Computed values

According to HSE06@PBE, TeMoO6 in P4/mbm has a calculated smallest direct gap of 1.946 eV. At the DFT (PBE) level, MnTa intermetallic in Pmmn (remark: not the ground state) shows a volume of 15.7 Å³/atom. At the DFT (PBEsol) level, YAl3Ga2N6 (yttrium aluminum gallium nitride) in P3m1 (under biaxial strain of -3.6% in the (0001) plane) shows a strain normal to the (0001) plane of 1.209 %. At the r2SCAN meta-GGA level, InAlSb2 in P3m1 (+1% uniaxial strain along [11-20]) shows a calculated smallest direct gap of 0.781 eV.